optB88-vdW run on Ti12AlIn3N4 (Im-3m) (remark: doubtful: it includes the strain energy of another functional's geometry) finished: alloy formation enthalpy from the Pm-3m parent compounds Ti3AlN and Ti3InN = 1.891 meV atom⁻¹